First-principles data

* RuIrNiSi6 (Imm2, #44): MACE-MPA-0 (machine-learned potential) lowest zone-center optical phonon frequency (negative if imaginary) 61.51 1/cm
* Sr2NbAuO6 (Fm-3m): MACE-MPA-0 (machine-learned potential) lowest zone-center optical phonon frequency (negative if imaginary) -181.5 1/cm
* Ag2H2OSe (Pm): GGA-PBEsol lowest zone-center optical phonon frequency (negative if imaginary) 44.79 1/cm
* Ca2TiRuO6 (P4/mmm, #123): MACE-MPA-0 (machine-learned potential) lowest zone-center optical phonon frequency (negative if imaginary) -193.7 1/cm
* layered hexagonal aluminium nitride, -1.2% uniaxial strain along [0001]: GGA-PBE lowest zone-center optical phonon frequency (negative if imaginary) 281.9 1/cm, ε∞ (isotropic average) 4.647, static refractive index n(0) averaged over directions 2.156 [measured: unstrained AlN (P63mc): electronic permittivity 4.6, refractive index 2.15 (at 413.3 nm)]
* TiMoN2 (P-3m1, #164): RPBE lowest zone-center optical phonon frequency (negative if imaginary) 211.3 1/cm
* InN (indium mononitride), -2.25% biaxial strain in the (10-10) plane, other dimensions held: PET-MAD-S 1.6+D3(BJ) (machine-learned potential) lowest zone-center optical phonon frequency (negative if imaginary) 84.01 1/cm
* Au2AlSn (P-6m2, #187), -0.75% uniaxial strain along [0001]: revPBE lowest zone-center optical phonon frequency (negative if imaginary) 44.86 1/cm